DFT results

monoclinic lead magnesium tin chloride (PbMgSn2Cl8) (P2/m) / HSE06 / calculated band gap: 3.65 eV